Computed values

DFT (PBEsol) run on CdZnS2 (space group P3m1), (11-20) surface, 3.9 Å film finished: ionisation energy = 6.25 eV
DFT (PBEsol) run on AgBP2S6 (space group C2) (remark: doubtful: it includes the strain energy of another functional's geometry) finished: E_form = -0.14 eV/atom
PBE+D3 run on Sn2GeSi (space group C2/m), (001) slab, film thickness: 15.0 Å, termination: H finished: ionisation energy = 4.42 eV
HSE06@PBE run on BiSbSeTe2 (space group R3m), sheet, 3 layers (remark: doubtful) finished: ionisation energy = 4.81 eV
DFT (r2SCAN) run on Pb2STe (space group R-3m), (11-20) slab, slab thickness = 6.5 Å (remark: doubtful: it includes the strain energy of another functional's geometry) finished: surface energy = 0.54 J/m^2
DFT (PBEsol) run on B1 RbH, (110) slab, slab thickness = 16.8 Å finished: electron affinity (EA) = 0.86 eV
DFT (LDA) run on NiSi2 (space group Fm-3m), (111) slab, slab thickness = 9.4 Å (remark: doubtful: it includes the strain energy of another functional's geometry) finished: surface energy = 1.28 J/m^2
EAM (force field) run on theta-Al2Cu (space group I4/mcm), (100) surface, 9.1 Å film finished: surface energy = 1.31 J/m^2
DFT (PBEsol) run on RhB (space group P6_3/mmc), (10-10) slab, slab thickness = 8.7 Å finished: average distance from each atom to its closest neighbor = 2.081 Å, distance between the top and bottom atomic planes of the slab = 7.585 Å, closest atom–atom distance = 1.957 Å
DFT (PBE) run on Al, thin film exposing the (111) face, thickness ≈ 12 Å (remark: doubtful: the k-mesh, or the interpolation on it, may be too coarse) finished: D(E) averaged from about 0.2 eV below to about 0.2 eV above E_F = 0.472 states/eV per atom
PET-OMat-S (machine-learned potential) run on Cd2SeTe (space group P3m1), point defect Sb_Te, sublattice concentration 1/9 finished: substitution energy E_sub = 1.42 eV
DFT (r2SCAN) run on Al7P2As5 (space group R3m), Mg substituting for Al (site 1 of 7), 1 in 21 finished: substitution energy E_sub = 1.01 eV
PET-MAD-S 1.6 (machine-learned potential) run on ScInN2 (space group P4/mmm) finished: Voigt–Reuss–Hill shear modulus = 125.2 GPa, E_Hill = 309.6 GPa, mixing enthalpy with respect to Fm-3m InN and Fm-3m ScN = 50.46 meV/atom, Poisson's ratio (Voigt–Reuss–Hill average) = 0.236, longitudinal wave velocity of the polycrystalline aggregate = 7.463 km/s, transverse wave speed c_T in a polycrystalline solid = 4.387 km/s
HSE06@PBE run on AlInN2 (space group R3m), (11-20) slab, slab thickness = 10.0 Å finished: electron affinity (EA) = 4.17 eV
HSE03 run on ZrTiS4 (space group P3m1), neutral point defect V_Ti, 24-atom supercell (remark: doubtful: the moment doesn't fit the electron count, so bands are partly filled on this k-mesh) finished: theoretical widest DOS gap near the Fermi level E_F = 0.243 eV, theoretical occupied-unoccupied gap = 0.000 eV, net spin magnetic moment per cell = 0.500 μB, largest atomic spin magnetic moment = 0.128 μB
DFT (PBEsol) run on FeNi (space group Fmmm), neutral point defect Ni_Fe (next to 6 Fe and 6 Ni), 32-atom supercell finished: D(E) averaged from about 0.4 eV below to about 0.4 eV above E_F = 0.991 states/eV per atom, spin polarization P close to the Fermi level = -35.72 %, net spin magnetic moment per cell = 48.51 μB, largest atomic spin magnetic moment = 2.618 μB